Calculated properties

amorphous InGaZnO4 (cooled at 270 K/ps), In atom (bonded to 6 O at 2.12 to 2.38 Å), defect-free, quenched sample 6 by r²SCAN with semicore states (remark: such values missed their lab check, which had only other elements; a learned potential made the glass) -> ¹¹⁵In quadrupolar coupling constant C_Q -231 MHz
amorphous In-Ga-Zn oxide (In:Ga:Zn = 3:1:2), In atom (bonded to 5 O; 3.00 Å from the defect) at interstitial H (charge -1; as a hydroxyl; nearest metals Zn at 2.3 Å, In at 2.4 Å, In at 2.7 Å, In at 2.8 Å and In at 3.0 Å) by DFT-r2SCAN (remark: such values missed their lab check, which had only other elements; a learned potential made the glass; metals trap two of the electrons, and in HSE06 such forms are almost never as stable as charge +1; includes a lasting rearrangement of the glass; the sign means little, as η is near 1) -> ¹¹⁵In quadrupolar coupling constant C_Q 223 MHz, EFG tensor asymmetry 0.93
In₂O₃ (amorphous), In atom (bonded to 5 O; to 6 O without the defect; 2.52 Å from the defect) at an O vacancy holding two H (charge +2; as one H on metal and a hydroxyl; the missing O was bonded to 4 In; nearest metals In at 1.9 Å, In at 2.2 Å, In at 2.3 Å, In at 2.5 Å and In at 3.7 Å) by LAK on r²SCAN geometries (remark: such values missed their lab check, which had only other elements; a learned potential made the glass) -> ¹¹⁵In quadrupolar coupling constant C_Q -278 MHz
a-InGaZnO (In:Ga:Zn = 2:1:2), In atom (bonded to 5 O; 3.29 Å from the defect) at interstitial H (charge +1; as a hydroxyl; nearest metals Ga at 2.3 Å, Zn at 2.4 Å, Ga at 2.5 Å, Ga at 2.9 Å and In at 3.3 Å) by HSE06 on r²SCAN geometries (remark: such values missed their lab check, which had only other elements; a learned potential made the glass; includes a lasting rearrangement of the glass) -> ¹¹⁵In quadrupolar coupling constant C_Q 197 MHz
a-InGaZnO (In:Ga:Zn = 5:1:6), In atom (neighbours O at 2.01, 2.04, 2.12 and 2.31 Å; nearest metal Zn at 3.07 Å; 2.22 Å from the defect) at an O vacancy (charge +2; the missing O was bonded to 2 In and 1 Ga; nearest metals In at 2.2 Å, Ga at 2.5 Å, Zn at 3.2 Å, Zn at 3.3 Å and In at 3.3 Å) by DFT-r2SCAN (remark: such values missed their lab check, which had only other elements; a learned potential made the glass; includes a lasting rearrangement of the glass) -> ¹¹⁵In quadrupolar coupling constant C_Q 492 MHz, EFG tensor asymmetry 0.69
amorphous indium gallium oxide with an atomic In:Ga ratio of 3:1, In atom (bonded to 6 O; 3.58 Å from the defect) at interstitial H (charge +1; as a hydroxyl; nearest metals In at 2.7 Å, In at 2.8 Å, In at 2.8 Å, In at 3.0 Å and In at 3.0 Å) by LAK on r²SCAN geometries (remark: such values missed their lab check, which had only other elements; a learned potential made the glass; includes a lasting rearrangement of the glass; the sign means little, as η is near 1) -> ¹¹⁵In quadrupolar coupling constant C_Q 203 MHz
amorphous In-Ga-Zn oxide (In:Ga:Zn = 4:1:1), In atom (neighbours O at 2.16, 2.20, 2.20, 2.31 and 2.44 Å; H at 1.86 Å; nearest metal In at 3.09 Å; 1.86 Å from the defect) at interstitial H (charge -1; as H on metal; nearest metals In at 1.9 Å, In at 2.2 Å, In at 2.5 Å, In at 2.6 Å and Zn at 3.2 Å) by LAK on r²SCAN geometries (remark: such values missed their lab check, which had only other elements; a learned potential made the glass; usually not the lowest form at this charge; includes a lasting rearrangement of the glass) -> ¹¹⁵In quadrupolar coupling constant C_Q 262 MHz, EFG tensor asymmetry 0.69
amorphous In-Zn oxide (In:Zn = 2:1), In atom (neighbours O at 2.15, 2.15, 2.22, 2.33 and 2.44 Å; H at 1.91 Å; nearest metal Zn at 3.16 Å; 1.91 Å from the defect) at interstitial H (charge -1; as H on metal; nearest metals In at 1.9 Å, In at 2.1 Å, In at 3.6 Å, In at 3.7 Å and In at 3.8 Å) by DFT-r2SCAN (remark: such values missed their lab check, which had only other elements; a learned potential made the glass; usually not the lowest form at this charge) -> ¹¹⁵In quadrupolar coupling constant C_Q 249 MHz, EFG tensor asymmetry 0.39
a-InGaZnO (In:Ga:Zn = 3:2:1), In atom (bonded to 4 O; to 5 O without the defect; 3.04 Å from the defect) at an O vacancy holding two H (charge 0; as two H on metals; the missing O was bonded to 2 In, 1 Ga and 1 Zn; nearest metals Zn at 1.9 Å, Ga at 2.1 Å, In at 2.5 Å, In at 3.1 Å and In at 3.6 Å) by DFT-r2SCAN (remark: such values missed their lab check, which had only other elements; a learned potential made the glass; the sign means little, as η is near 1) -> ¹¹⁵In quadrupolar coupling constant C_Q 198 MHz, EFG tensor asymmetry 0.98
amorphous indium zinc oxide with an atomic In:Zn ratio of 1:1, In atom (bonded to 5 O at 2.13 to 2.22 Å), quenched sample no. 4, free of defects by LAK on r²SCAN geometries (remark: such values missed their lab check, which had only other elements; a learned potential made the glass) -> ¹¹⁵In quadrupolar coupling constant C_Q 241 MHz
a-InGaZnO (In:Ga:Zn = 3:1:1), In atom (bonded to 7 O at 2.20 to 2.55 Å), quenched sample no. 2, free of defects by r²SCAN with semicore states (remark: such values missed their lab check, which had only other elements; a learned potential made the glass) -> ¹¹⁵In quadrupolar coupling constant C_Q 175 MHz
amorphous indium gallium oxide with an atomic In:Ga ratio of 1:1, In atom (bonded to 6 O; 3.23 Å from the defect) at interstitial H (charge -1; as a hydroxyl; nearest metals Ga at 2.4 Å, Ga at 2.5 Å, Ga at 2.5 Å, Ga at 2.8 Å and In at 2.9 Å) by LAK on r²SCAN geometries (remark: such values missed their lab check, which had only other elements; a learned potential made the glass; it may ionize in a larger cell; metals trap two of the electrons, and in HSE06 such forms are almost never as stable as charge +1; includes a lasting rearrangement of the glass) -> ¹¹⁵In quadrupolar coupling constant C_Q 260 MHz
a-InGaZnO (In:Ga:Zn = 2:1:1), In atom (neighbours O at 2.05, 2.10, 2.10, 2.14 and 2.26 Å; nearest metal In at 3.07 Å; 2.22 Å from the defect) at an O vacancy (charge +2; the missing O was bonded to 3 In and 1 Zn; nearest metals In at 2.2 Å, In at 2.2 Å, In at 2.4 Å, Zn at 2.9 Å and In at 3.6 Å) by HSE06 on r²SCAN geometries (remark: such values missed their lab check, which had only other elements; a learned potential made the glass; includes a lasting rearrangement of the glass) -> ¹¹⁵In quadrupolar coupling constant C_Q 488 MHz, EFG tensor asymmetry 0.40
a-InGaZnO (In:Ga:Zn = 1:1:4), In atom (bonded to 5 O; 3.78 Å from the defect) at an O vacancy (charge +2; the missing O was bonded to 1 In and 3 Zn; nearest metals In at 1.6 Å, Zn at 2.5 Å, Zn at 2.5 Å, Zn at 2.7 Å and Ga at 3.0 Å) by DFT-r2SCAN (remark: such values missed their lab check, which had only other elements; a learned potential made the glass) -> ¹¹⁵In quadrupolar coupling constant C_Q 165 MHz, EFG tensor asymmetry 0.47